Calculations on Co on Ga's site in GaAl7N8 in Cm (an ordered alloy) with DD-RSH-CAM (remark: less sure for a partly filled d or f shell; this method missed its lab check) yield a (+1/0) CTL above the VBM of 0.46 eV, a (+1/0) CTL below the CBM of 5.52 eV, a (0/-1) CTL above the VBM of 2.45 eV and a (0/-1) CTL below the CBM of 3.53 eV.

With optB88-vdW on rev-vdW-DF2 geometries, we obtain for an ordered monolayer of the thiol C2H6S (R-SH → RS* + H*, R = ethyl, H* on a surface anion) on adsorbate-free anatase TiO2(101) (remark: this kind of calculation missed its lab check; at one density or more, protons moved, so the layer isn't quite the equation's product) a surface density that minimises the energy per adsorbed molecule (2.58, 3.45 and 5.17 compared) of 2.58 molecules/nm².